Calculated properties

Crystal	Symmetry	Case	Functional	Remark	Result
amorphous InGaZnO4 with 6.9 OH per nm²	-	surface O atom (bonded to H, Ga and In; 0.3 Å below the surface's top heavy atom; one of 2 alike)	PBEsol ΔSCF on r2SCAN+rVV10 geometries	its lab check passed, but had no case like this; one small patch, and a learned potential made the glass; the surface is metastable, as it has a lower form	O 1s binding energy (referenced to the vacuum level, calibrated to one measured line) 537.14 eV; EB(O 1s) − EB(substrate O 1s) 2.49 eV
wurtzite GaN	P63mc	vacancy of Ga next to a vacancy of N, charge +3, spin 3/2, about Cs symmetry, nucleus: Ga with 4 N at 1.94 to 1.95 Å, 3.51 Å from the atom with the most spin, mean of 2 alike	r2SCAN on HSE06 geometries	a state with opposed spins is lower; the ground state is unsure; the isotropic part lacks core polarization; in a test radical the isotropic part was over 25% off the all-electron value	A_iso(⁶⁹Ga) -4.08 MHz; ⁶⁹Ga anisotropic hyperfine parameter b (A∥ = a + 2b) 0.22 MHz
the reaction CHCHCHCHCCH* → CHCCHCHCCH* + H* on Mo(111)	-	-	harmonic transition-state theory on rev-vdW-DF2	this method missed its lab check on barriers	log₁₀ of the forward rate constant kf (s⁻¹) at 200 °C 13.0; log₁₀ of the forward rate constant kf (s⁻¹) at 300 °C 13.0; log₁₀ of the forward rate constant kf (s⁻¹) at 400 °C 13.0; log10 of the reverse reaction rate per site in s⁻¹ at unit coverages and 300 °C 2.4
electron-impact fragmentation of Nb(O)H3 gas into the cation NbH3⁺ and the atomic anion O⁻	-	-	CCSD(T)//ωB97X-D3(BJ)	not checked against measurements; some of this molecule's thresholds have a large triples correction	thermochemical reaction threshold ΔE(0 K) 14.78 eV
excess Mg atom dissolved in P-doped SiO2 glass with P:Si of 1:8	-	charge +2, Fermi level at mid-gap, mean over cells' lowest sites	PBEsol on r2SCAN geometries	not checked against measurements; the glass is a bond-switching model	solution energy with respect to elemental bulk Mg -0.49 eV; E_sol (ref. free Mg atom) -2.20 eV
reaction Al(CH3CH(CH2)CH3)3Cl* + Ni(tmeda)Cl* → Ni(CH3CH(CH2)CH3)(tmeda)Cl* + Al(CH3CH(CH2)CH3)2Cl* on Al/Ni-terminated NiAl(110)	-	tmeda: tetramethylethylenediamine	optB88-vdW//rev-vdW-DF2	this method puts whole depositions too far uphill	reaction energy at infinite separation of the adsorbed species 0.32 eV
Al(CH3)2Cl* on Al-terminated Al3Ta(110)	-	-	r2SCAN+rVV10//rev-vdW-DF2	the same calculation in rev-vdW-DF2 missed its lab check	adsorbate binding energy (negative = attractive) -1.69 eV; formation energy taking Al(s), CH4(g), HCl(g) and H2(g) as the reference states -1.47 eV
RuH(PF3)2(a) → Ru(PF3)2(a) + H(a) on the Al-terminated (100) face of RuAl	-	-	optB88-vdW//rev-vdW-DF2	this method puts whole depositions too far uphill	reaction energy at infinite separation of the adsorbed species 0.27 eV
aqueous conversion of [Co(OH)(H2O)5]²⁺ (octahedral, singlet) to [Co(OH)(H2O)5]²⁺ (octahedral, quintet)	-	-	LC-ωPBE-D3(BJ)/SMD//B3LYP-D4 with no outer waters	not checked against measurements	standard Gibbs free energy change at 25 °C 0.5 kJ mol⁻¹
wurtzite GaN with 16.7% Dy on the cation sublattice	-	stress-free, one quasi-random Ga40Dy8N48 cell, uniform polarization reversal through the layered hexagonal structure	LDA	the same calculation in r2SCAN+rVV10 missed its lab check; real films switch at far lower fields	Ec,int from the path's maximum slope, forward direction 30.8 MV/cm; intrinsic coercive field from the maximum slope of the switching path, backward 30.7 MV/cm
amorphous InGaZnO_x (In/Ga/Zn molar ratio 1/3/2)	-	O atom (neighbours Ga at 1.92 Å (which has 4 O), Ga at 1.93 Å (4 O), In at 2.14 Å (5 O); 2.51 Å from the defect) at an O vacancy (charge +2; the missing O was bonded to 1 In and 3 Ga; nearest metals Ga at 2.2 Å, In at 2.3 Å, Ga at 2.5 Å, Ga at 2.6 Å and Ga at 3.0 Å)	r2SCAN with half a core hole	such values missed their lab check; a learned potential made the glass	shift in the O K-edge absorption threshold with respect to the same atom without the defect -0.44 eV; defect-induced shift of the same atom's O K-edge absorption centroid -0.06 eV
gas-phase dissociation MoCp2Br2⁻ (in loosely held pieces) → MoCpBr2⁻ + Cp	-	-	ωB97M-V//ωB97X-D3(BJ)	not checked against measurements	reaction energy for dissociation at 0 K 2.64 eV
beta-Ga2O3	-	Va_O, on the O site with 3 Ga neighbours at a mean 1.91 Å, net spin 1 μB at charge +1 and 0 μB at charge 0, in a metastable form at charge 0	HSE06	one charge is never the lowest (negative U)	ε(+/0) − Ev 2.77 eV; Ec − ε(+/0) 1.44 eV
h-BN	P63/mmc	vacancy of N next to interstitial H, at the measured lattice, charge -1, spin 1/2, about Cs symmetry, nucleus: B with 3 N at 1.44 to 1.47 Å, 2.67 Å from the atom with the most spin, mean of 2 alike	HSE06	in a test radical the isotropic part was over 25% off the all-electron value	isotropic component of the boron-11 hyperfine interaction 1.74 MHz; A_dip(¹¹B) (A∥ = A_iso + 2A_dip) 0.84 MHz
amorphous SiO2 with 4.1 OH/nm²	-	MoO2Cl2 adsorbed on a full inhibitor layer of 1,3-diisopropylimidazol-2-ylidene (bound by IiPr + H* → C9H17N2*; 0.7 per nm²), 1.45 nm² cell	optB88-vdW//r2SCAN+rVV10	not checked against measurements; one patch of a glass that a learned potential made; the slab has a lower form	molecular E_ads, negative for exothermic adsorption -1.51 eV
hydroxylated α-Al2O3(0001) with a bridging OH density of 15.3 nm⁻²	-	band of the O-H stretch of OH bonded to two Al (5 modes per cell) at the reacting site after the step O-H* + HfI4 → O-HfI3* + HI, 1.4 nm² cell	rev-vdW-DF2	not checked against measurements; the product may have lower forms	infrared intensity I⊥ (per cell, field perpendicular to the surface plane) 230 km/mol
amorphous TiO2 with 4.1 OH/nm²	-	reaction Mo(cht)(CO)3 → Mo(cht)(CO)2* + CO (Mo(cht)(CO)3 = tricarbonyl(cycloheptatriene)molybdenum), 1.46 nm² cell	r2SCAN+rVV10	not checked against measurements; one patch of a glass that a learned potential made	ΔE_rxn (separated reactants → adsorbed products) 0.06 eV; energy of the separated products relative to the separated reactants 0.29 eV; gaseous product desorption energy 0.23 eV
adsorbed layer of ethylbenzene (PhEt) molecules on the (10-15) face of Ru	-	1.69 nm² cell, PhEt: ethylbenzene	optB88-vdW//rev-vdW-DF2	not checked against measurements	average adsorption energy per adsorbate at a coverage of 0.6 nm⁻² (negative if bound) -2.59 eV; average adsorption energy per adsorbate at a coverage of 1.2 nm⁻² (negative if bound) -2.46 eV; average adsorption energy per adsorbate at a coverage of 1.8 nm⁻² (negative if bound) -2.44 eV; average adsorption energy per adsorbate at a coverage of 2.4 nm⁻² (negative if bound) -2.36 eV
FeSi-type RuSi	P213	As on Si's site	r2SCAN with HSE06 band edges + a hydrogenic model with r2SCAN's band mass	an unsure finite-size correction; spin-orbit coupling matters here, and is left out; a level near a band edge may be too shallow; this method missed its lab check	ε(+/0) − Ev 0.73 eV; Ec − ε(+/0) 0.01 eV
gas-phase dissociation RuMe3⁺ → RuMe2⁺ + CH3	-	-	ωB97M-V//ωB97X-D3(BJ)	not checked against measurements	reaction energy for dissociation at 0 K 2.38 eV
a-Si3N4 with 4.3 NH2/nm² and 4.3 NH/nm²	-	reaction NMe3 → C3H9N* (in which the surface's N-Si bond parts; NMe3 = trimethylamine), 1.16 nm² cell	HSE06-D3(BJ)//r2SCAN+rVV10	r2SCAN+rVV10 missed its lab check on barriers; its edge-sharing tetrahedra may be unusually reactive; one patch of a glass that a learned potential made; the slab has a lower form	activation barrier from the adsorbed state 1.33 eV; ΔETS (vs. separated reactants) 0.71 eV
InP	F-43m	in compression along [110], other stresses relaxed	r2SCAN	-	dilatation ΔV/V0 at an applied compressive strain of 0.8% -0.4 %; dilatation ΔV/V0 at an applied compressive strain of 2% -0.9 %; dilatation ΔV/V0 at an applied compressive strain of 4% -1.9 %; dilatation ΔV/V0 at an applied compressive strain of 6% -3.0 %; dilatation ΔV/V0 at an applied compressive strain of 8% -4.1 %; dilatation ΔV/V0 at an applied compressive strain of 10% -5.3 %
gas-phase dissociation HfF4(SMe2) → HfF3(SMe2) + F	-	-	r2SCAN-D4//ωB97X-D3(BJ)	not checked against measurements	bond cleavage energy at 0 K 6.96 eV
TiCpCl2 adsorbed on Si-terminated TiSi(210) (axes b < c < a)	-	-	optB88-vdW//rev-vdW-DF2	the same calculation in rev-vdW-DF2 missed its lab check	formation energy taking Ti(s), CH4(g), HCl(g) and H2(g) as the reference states -0.16 eV